First-principles data

NbW [P4/mmm], 3 + 3 superlattice by PBE+SOC -> average DOS within approximately ±0.4 eV of the Fermi level 0.670 states/eV per atom